* cubic magnesium plumbide [Fm-3m], +3% uniaxial strain along [001]: PBEsol density 5.262 g/cc, average nearest-neighbour interatomic distance 2.972 angstrom, min. Mg–1NN distance 2.972 angstrom, longest Mg–X distance (X = first-shell neighbor) 2.972 angstrom, mean lateral strain ε_lat -0.787 % [expt.: unstrained Mg2Pb (antifluorite, Fm-3m): density = 5.1 g/cm³]
* Ag9In2Bi [P2/m]: PBEsol density 10.60 g/cc, average nearest-neighbour interatomic distance 2.907 angstrom, unit-cell parameter a 5.941 angstrom, b-axis lattice constant 4.156 angstrom, unit cell dimension c 9.395 angstrom, conventional-cell β 107.9 degrees
* HfC [P63mc]: PBE density 10.06 g/cc, average nearest-neighbour interatomic distance 2.160 angstrom, unit-cell parameter a 3.664 angstrom, unit cell dimension c 10.82 angstrom, mean distance between the hafnium site and the 4 closest atoms 2.179 angstrom [expt.: HfC (NaCl type, Fm-3m): density = 12.67 g/cm³ (X-ray density)]
* hexagonal antimony(III) sulfide [P6_1], at 2 GPa: LDA density 4.540 g/cc, average nearest-neighbour interatomic distance 2.477 angstrom, avg. 1NN shell distance (Sb site) 2.638 angstrom [expt.: Sb2S3 (orthorhombic, Pnma) at ambient pressure: density = 4.61 g/cm³ (single crystal, 293 K)]
* tetragonal magnesium bromide [P4_2/mnm]: PBEsol density 3.880 g/cc, average nearest-neighbour interatomic distance 2.635 angstrom, unit-cell parameter a 6.341 angstrom, unit cell dimension c 3.920 angstrom, mean distance between the bromine site and the 3 closest atoms 2.664 angstrom [expt.: MgBr2 (P-3m1): density = 3720 kg/m³ (298 K)]
* trigonal CN2NbTi2 [P3m1]: PBEsol density 6.386 g/cc, average nearest-neighbour interatomic distance 2.126 angstrom, unit-cell parameter a 3.036 angstrom, unit cell dimension c 7.447 angstrom, mean distance between the niobium site and the 6 closest atoms 2.193 angstrom
* wolframite-type iron(II) tungstate, spins alternating (001) planes: PBEsol density 7.832 g/cc, average nearest-neighbour interatomic distance 1.894 angstrom [expt.: FeWO4 (ferberite, P2/c): density = 7.51 g/cm³]
* hexagonal ordered YIn0.5Ga0.5O3 [P-6m2]: PBE density 5.576 g/cc, average nearest-neighbour interatomic distance 2.084 angstrom, unit-cell parameter a 3.628 angstrom, unit cell dimension c 11.97 angstrom, mean distance between the yttrium site and the 6 closest atoms 2.311 angstrom
* orthorhombic AsO4Ta [Cmmm]: PBE density 7.145 g/cc, average nearest-neighbour interatomic distance 2.015 angstrom, unit-cell parameter a 6.788 angstrom, b-axis lattice constant 6.998 angstrom, unit cell dimension c 3.130 angstrom, mean distance between the arsenic site and the 6 closest atoms 2.145 angstrom
* rhombohedral ordered Cd0.5Zn0.5S [R3m]: PBE density 4.348 g/cc, average nearest-neighbour interatomic distance 2.411 angstrom, unit-cell parameter a 4.013 angstrom, unit cell dimension c 19.87 angstrom, mean distance between the sulfur site and the 4 closest atoms 2.469 angstrom
* tetragonal Li5MgP [P4/mmm]: PBEsol density 1.171 g/cc, average nearest-neighbour interatomic distance 2.625 angstrom, unit-cell parameter a 4.252 angstrom, unit cell dimension c 7.055 angstrom, avg. 1NN shell distance (Li site) 2.833 angstrom
* hexagonal NbSTe [P6_3mc]: PBE+D3(BJ) density 6.308 g/cc, average nearest-neighbour interatomic distance 2.574 angstrom, unit-cell parameter a 3.462 angstrom, unit cell dimension c 12.81 angstrom, mean distance between the niobium site and the 6 closest atoms 2.631 angstrom